K₂Be₂PAs (P-6m2) by mTASK => harmonic average of the effective mass of holes over crystal directions 0.364 m_e